Computed values

## NaCdAs (F-43m)
MACE-MPA-0 (machine-learned potential) results
remark: without LO-TO splitting
top optical phonon: 190 cm⁻¹